First-principles data

CCSD(T)//ωB97X-D3(BJ) predicts that the gas-phase electron-impact dissociative ionization AlF + e⁻ → Al⁺ + F + 2e⁻ (remark: not checked against measurements) has a thermochemical threshold at 0 K of 12.92 eV.
DFT-HSE06 gives S_Si in 4H-silicon carbide [P63mc, no. 186] (Si_k site, net magnetic moment 1 μB when the charge is +1 and 0 μB when it is 0) (remark: the same atoms are lower as another defect; such barriers missed their lab check, and real ones can be far lower) a classical barrier to electron trapping by the defect in charge state +1, from configuration-coordinate curves of 0.19 eV, a Marcus barrier for conduction-band electron capture by the +1 charge state of 0.15 eV, a classical hole capture barrier at charge 0 from the configuration coordinate diagram of 1.96 eV and a Marcus barrier for hole capture in charge state 0 of 1.79 eV.
r2SCAN-D4//ωB97X-D3(BJ) predicts that the gas-phase ligand exchange TiI4 + AlCl3 → TiClI3 + AlCl2I (remark: not checked against measurements) has an enthalpy of reaction at 298 K of 2.2 kJ/mol.
PBE0-D3(BJ)/SMD//B3LYP-D4 with no outer waters predicts that the aqueous conversion of [La(H2O)9]³⁺ (tricapped trigonal prismatic, singlet) to [La(H2O)8]³⁺ (square antiprismatic, singlet) (balanced with H2O(l)) (remark: not checked against measurements) has a Gibbs energy change under standard-state conditions at 25 °C of 3.0 kJ/mol.
DFT-HSE06 gives wz-Al0.75Sc0.25N with a cation-site Lu concentration of 12.5% (single-domain, fully relaxed Al30Sc12Lu6N48 supercell, one special quasi-random structure) (remark: not checked against measurements) an e33 piezoelectric coefficient of 2.64 C/m2, an e31 piezoelectric coefficient of -0.76 C/m2, an e15 piezoelectric coefficient of -0.23 C/m2 and an effective piezoelectric stress coefficient e31,f of a clamped film of -2.52 C/m2.
r2SCAN+rVV10 predicts that the reaction Si2H6(g) → Si2H5* + H* (dissociative adsorption; Si2H5 goes to the Ge atom and H to the Si atom) at neighbouring atoms of two dimers in one row (bare Si and bare Ge) on bare Si(001)-2×1 surface (slab model with a 2.36 nm² lateral cell) has a transition-state interatomic distance of the Si–Ge bond made in the reaction of 2.86 Å, a transition-state interatomic distance of the H–Si bond made in the reaction of 1.69 Å, a transition-state interatomic distance of the Si–H bond broken in the reaction of 1.77 Å and a lower bound on the size of the imaginary frequency along the reaction coordinate at the TS of 161 cm-1.
DFT-HSE06 gives N-vacancy defect near the interface between Al2O3 and GaN(0001) (in GaN, 1.5 Å from interface 1 (GaN (0001), Ga face, against Al2O3), 4 Ga neighbours) (remark: one site in one model) a total spin magnetic moment (q = 0) of 1 μB, a shortest Ga···Ga separation across the vacancy, charge state 0 of 2.86 Å and a peak single-atom spin from Hirshfeld population analysis, on Ga, in the 0 charge state of 0.17 μB.
r2SCAN+rVV10//rev-vdW-DF2 gives *CH2CHC(O)CHCHCCH + *O → *CHCHC(O)CHCHCCH + *OH on Mo(110) (remark: the same calculation in rev-vdW-DF2 missed its lab check) an activation energy relative to the separately adsorbed reactants of 1.51 eV.
HSE06 on r2SCAN geometries predicts that an H atom (neighbours Zn at 1.57 Å (which has 3 O), Zn at 1.72 Å (3 O); nearest O at 2.89 and 2.90 Å) at an O vacancy holding two H (charge 0; as two H on metals; the missing O was bonded to 1 Ga and 3 Zn; nearest metals Zn at 2.0 Å, Zn at 2.1 Å, Ga at 2.6 Å, Zn at 2.8 Å and Zn at 3.3 Å) in amorphous In-Ga-Zn-O (In:Ga:Zn = 1:3:6) (remark: such values missed their lab check, which had only other elements; a learned potential made the glass) has a C_Q (e²qQ/h) of ²H of 0.069 MHz and a quadrupolar asymmetry parameter η_Q of 0.53.
dielectric-dependent r2SCAN hybrid on r2SCAN geometries predicts that interstitial S at the 90° Shockley partial in silicon [Fd-3m, no. 227] (Burgers vector 1/6⟨112⟩, line along ⟨110⟩, glide plane (111), core structure: glide set, with the double-period reconstruction, one defect per 15.4 Å of line) (remark: the same calculation in r2SCAN missed its lab check) has a defect–dislocation binding energy for q = 0, positive for attraction of 1.94 eV.
B2GP-PLYP-D3(BJ)//ωB97X-D3(BJ) gives the gas-phase ion-pair formation e⁻ + NiCl2(py) → NiCl(py)⁺ + Cl⁻ + e⁻ (py: pyridine) (remark: not checked against measurements) a thermochemical threshold at 0 K of 7.13 eV.
DD-PBE0 on HSE06 geometries gives v_Hf in ferroelectric orthorhombic hafnia (charge -1, spin 1/2, about C1 symmetry, nucleus: Hf with 7 O at 1.98 to 2.27 Å, 4.59 Å from the atom with the most spin) (remark: the state is in doubt; the electron may be partly the host's own; the isotropic part lacks core polarization) an isotropic component of the ¹⁷⁷Hf hyperfine tensor of -0.18 MHz and a ¹⁷⁷Hf anisotropic hyperfine parameter b (A∥ = a + 2b) of 0.66 MHz.
ωB97M-V//ωB97X-D3(BJ) gives the gas-phase dissociation Ir(acac)(CO)2⁺ → Ir(acac)(CO) + CO⁺ (acac: acetylacetonato) (remark: not checked against measurements) an E_diss at 0 K of 9.13 eV.
LAK on r2SCAN geometries predicts that an In atom (bonded to 5 O; to 6 O without the defect; 2.13 Å from the defect) at an O vacancy (charge 0; the missing O was bonded to 1 In and 2 Ga; nearest metals Ga at 1.6 Å, Ga at 1.6 Å, In at 2.1 Å, Zn at 3.2 Å and In at 3.2 Å) in amorphous In-Ga-Zn oxide (In:Ga:Zn = 2:1:1) (remark: such values missed their lab check, which had only other elements; a learned potential made the glass) has a ¹¹⁵In NQCC (C_Q) of -294 MHz.
ωB97M-V//ωB97X-D3(BJ) gives the gas-phase dissociative electron attachment e⁻ + Si(iPr)Cl3 → Si(iPr)Cl2⁻ + Cl (remark: not checked against measurements) a thermochemical threshold at 0 K of 2.55 eV.
optB88-vdW//rev-vdW-DF2 predicts that HN(CH3)2(a) → N(CH3)2(a) + H(a) on the W(110) facet (remark: the same calculation in rev-vdW-DF2 missed its lab check) has an intrinsic activation energy of the surface step, from the adsorbed reactant of 0.87 eV and a transition-state energy relative to the gas-phase reactant of -0.56 eV.
r2SCAN on r2SCAN+rVV10 geometries predicts that an O atom (bonded to H and C) of intact adsorbed HCOOH on clean CoSi2(111) with the surface stacking sequence Si/Co/Si (adsorbed at an areal density of 0.91/nm²) (remark: at best metastable, as a reacted form is lower) has a ground-state partial charge on O from Bader analysis of -1.21 e, a final-state Bader charge of O, including the core-hole charge of -0.77 e and a core-hole-induced increase in the adsorbate's Bader electron count (overestimates CT) of 0.83.
LAK on r2SCAN geometries predicts that a Ga atom (bonded to 4 O; 2.70 Å from the defect) at an O vacancy (charge +2; the missing O was bonded to 1 In and 2 Ga; nearest metals In at 2.2 Å, Ga at 2.7 Å, Ga at 2.8 Å, In at 3.3 Å and Ga at 3.5 Å) in amorphous In-Ga-Zn-O (In:Ga:Zn = 1:4:1) (remark: such values missed their lab check; a learned potential made the glass) has a ⁷¹Ga QCC (C_Q) of -22.6 MHz.
RPBE//rev-vdW-DF2 predicts that *CH2C + *O → *CHC + *OH on Cu(111) (remark: not checked against measurements) has a reaction energy E_rxn, non-interacting separate adsorbates of -0.07 eV.
DFT (LDA) gives In-doped anatase TiO2 with 2 In on the Ti sublattice and 2 Li at interstitial sites per 8 f.u. (stress-free P1 structure, lowest-energy arrangement identified, parent anatase axes, a ≤ b) (remark: not checked against measurements) a lattice parameter a of 3.859 Å, a length of lattice vector b of 3.894 Å, a cell parameter along the c axis of 9.646 Å, a cell volume per formula unit of 36.23 Å^3 and a largest deviation of α, β or γ from 90° of 0.7 deg.
DFT-PBEsol predicts that Mg5In2 [Ibam, no. 72] (crystal structure from r2SCAN, cell edges c, a, b in order of increasing length) has a (ρ₀λ)_a, constant mean free path of 15.0 ×10⁻¹⁶ Ω m², a (ρ₀λ)_b, constant mean free path of 13.3 ×10⁻¹⁶ Ω m², a product of bulk resistivity and electron mean free path for current along c, with constant mean free path of 16.1 ×10⁻¹⁶ Ω m² and a ρλ product (constant mean free path, from the direction-averaged conductivity) of 14.7 ×10⁻¹⁶ Ω m².
rev-vdW-DF2 predicts that the band of the Si-H stretch of SiH bonded to Cl and two O (one mode per cell) at the reacting site after the step O-SiHCl2* + H2O → O-SiHCl(OH)* + HCl (earlier: SiHCl3 binds at O-H and loses Cl as HCl) on amorphous SiO2 surface model (OH coverage = 4.1 nm⁻²) (computational cell 1.5 nm² in area) (remark: such values missed their lab check in r2SCAN+rVV10; one small patch, and a learned potential made the glass; the product may have lower forms) has an ω_harm of 2250 cm-1.
r2SCAN+rVV10 predicts that the reaction Si-H + NH3 → Si-NH2 + H2 of one molecule with one Si-H bond in amorphous hydrogenated silicon carbonitride (a-SiCN:H) containing 39 at.% hydrogen (Si36N22C28H54 model) (on average for 3 bonds taken as representative) (remark: barely checked against measurements; the glass is a bond-switching model; probably about 0.2 eV too low, to judge by coupled cluster on molecules) has a reaction barrier measured from the molecule's most stable state beside the bond of 1.97 eV.
ωB97M-V without VV10//ωB97X-D3(BJ) predicts that gaseous PMe2Ph (name: dimethyl(phenyl)phosphine) (remark: not checked against measurements) has an isotropic static electronic polarizability of 18.5 Å^3.